{"formula": "InP (111)A (clean, 2x2 reconstruction)", "case": "neutral Sb atom on P's site, slab model with a 1.80 nm² lateral cell", "xc": "r2SCAN+rVV10", "remark": "this method missed its lab check", "segregation energy from the sixth atomic layer to the second atomic layer (a fourfold site) (negative if favourable) [eV]": -0.32, "segregation energy from the sixth atomic layer to the second atomic layer (a threefold site) (negative if favourable) [eV]": -0.62, "segregation energy from the sixth atomic layer to the fourth atomic layer (negative if favourable) [eV]": -0.13}
{"formula": "clean (001) surface of InAs in the β2(2×4) structure", "case": "neutral Ga atom on In's site, slab model with a 2.96 nm² lateral cell", "xc": "rev-vdW-DF2//r2SCAN+rVV10", "remark": "r2SCAN+rVV10 missed its lab check", "segregation energy from the sixth atomic layer to the second atomic layer (a fourfold site) (negative if favourable) [eV]": 0.16, "segregation energy from the sixth atomic layer to the second atomic layer (a threefold site) (negative if favourable) [eV]": 0.10, "segregation energy from the sixth atomic layer to the fourth atomic layer (negative if favourable) [eV]": -0.02}